Calculated properties

| Formula | System | Theory | Remark | Ga 1s BE shift (initial state only) vs. mean Ga BE of the defect-free film [eV] | Initial-state contribution to the Ga 1s binding energy shift, referenced to the same atom with no defect present [eV] |
|---|---|---|---|---|---|
| amorphous InGaZnO<sub>4</sub> with a low mass density of 5.24 g cm⁻³ | Ga atom (bonded to 4 O; 2.43 Å from the defect) at interstitial H (charge -1; as a hydroxyl; nearest metals Ga at 2.4 Å, Zn at 2.5 Å, Zn at 2.5 Å, In at 2.6 Å and In at 3.1 Å) | r²SCAN | not checked against measurements; a learned potential made the glass; metals trap two of the electrons, and in HSE06 such forms are almost never as stable as charge +1; includes a lasting rearrangement of the glass; without the cell's charged background, about 0.2 eV higher per unit of positive charge; with the core hole its sign may differ | -0.07 | -0.15 |